{"formula": "GeSO", "sg": "Cm", "xc": "MACE-MPA-0 (machine-learned potential)", "remark": "doubtful: it includes the strain energy of another functional's geometry", "energy of mixing from GeS2 and GeO2 in the P63mc structure [meV/atom]": 66.62}
{"formula": "YScB₄ (yttrium scandium boride)", "sg": "No. 51", "case": "2 + 2 superlattice", "xc": "GGA-PBEsol", "phonon-limited resistivity at 300 K [μΩ cm]": 12.5}
{"formula": "Gd₃GaC (gadolinium gallium carbide)", "sg": "No. 221", "xc": "GGA-PBEsol", "density of states within about 0.4 eV of the Fermi level [states/eV per atom]": 0.594, "spin polarisation near the Fermi level [%]": -15.49, "highest zone-centre vibration of the computed cell [cm⁻¹]": 473.4, "largest spin moment on one atom [μB]": 6.914}
{"formula": "AcHgO₆I", "sg": "No. 149", "case": "+3% biaxial strain in the (0001) plane, other dimensions held", "xc": "r²SCAN", "lowest optical phonon at the zone centre (negative if imaginary) [cm⁻¹]": 40.86, "mean electronic relative permittivity": 3.902, "long-wavelength refractive index (mean over directions)": 1.975}
{"formula": "YAgS2", "sg": "C2/m", "xc": "r²SCAN", "computed band gap [eV]": 2.40}
{"formula": "MgZn3Y2Si4", "sg": "Fmmm", "xc": "PET-MAD-S 1.6 (machine-learned potential)", "formation energy [eV/atom]": -0.40}
{"formula": "Cd₂Zn₂Se₃Te", "sg": "No. 5", "xc": "HSE06", "volume [Å³/atom]": 27.3}
{"formula": "Ca₂RuNiGe₂ (calcium ruthenium nickel germanide)", "sg": "No. 115", "xc": "HISS", "volume [Å³/atom]": 19.5}